DFT results

Within rev-vdW-DF2, an ordered monolayer of the carboxylic acid C12H24O2 (R-COOH → RCOO* + ½ H2, R = undecyl) on (100) face of bare copper (4.51 molecules per nm², 2 per cell) (remark: this kind of calculation missed its lab check; such tilts were far too large) is found to have a mean tilt angle θ of the tails relative to the surface normal of 35.5 °.
Within rev-vdW-DF2, an ordered monolayer of the alcohol C8H18O (R-OH → RO* + H*, R = octyl, H* on a surface anion) on bare anatase TiO2(101) (5.17 molecules per nm², 2 per cell) (remark: this kind of calculation missed its lab check; such tilts were far too large; protons moved, so the layer isn't quite the equation's product) is found to have a mean tilt angle θ of the tails relative to the surface normal of 27.5 °.
An ordered monolayer of the silanetriol C11H26O3Si (O-H* + R-Si(OH)3 → O-Si(OH)2R* + H2O, R = undecyl) on hydroxyl-covered (0001) plane of α-phase Al2O3 with 15.3 × 10¹⁴ bridging OH groups per cm² (3.41 molecules per nm², 2 per cell) was studied in rev-vdW-DF2 (remark: this kind of calculation missed its lab check; such tilts were far too large; the silanes aren't cross-linked), where its mean tilt angle θ of the tails relative to the surface normal equals 49 °.